First-principles data

ordered Cd0.5Zn0.5Se [P3m1], under 2 GPa by PET-MAD-S 1.6 (machine-learned potential) (remark: without LO-TO splitting) => highest zone-center phonon 220 cm-1
TiMoN [I41md], -1.2% uniaxial strain along [100] by SCAN => calculated band gap 0.00 eV
Li2TaNbO6 (lithium tantalum niobium oxide) [Amm2] by DFT-PBE => hole mass (harmonic mean over directions) 3.202 m_e
Pb2Mg2As3P [R3m] by PW91 => density of states at the Fermi level 0.092 states/eV per atom
L21 AlCu2Zr by DFT-PBEsol => calculated band gap 0.00 eV
ordered Sc0.5Al0.5N [I41/amd] by MACE-MPA-0 (machine-learned potential) => energy relative to the C2/m structure -18.07 meV/atom
ordered Hf0.25Zr0.75O2 [Pmm2], biaxial ε_∥ = +1.5%, (010) plane by PBE0@PBE => calculated band gap 6.85 eV
K2As2SnS6 [P-3], on the lattice of Tl2As2SnS6 by DFT-HSE06 => calculated smallest direct gap 2.144 eV
B1 CrN by DFT-PBEsol (remark: not the ground state) => magnetic moment 0.74 μB/atom
SrMg2N2 (strontium magnesium nitride) [P-3m1] by DFT-PBE => calculated smallest direct gap 1.700 eV
Ni-Cu-Al compound Ni2CuAl5 [Pm] by DFT-PBEsol => density of states within about 0.2 eV of the Fermi level 0.359 states/eV per atom
GaBa3PO7 [P63mc] by DFT-PBEsol => electron effective mass 0.49 m_e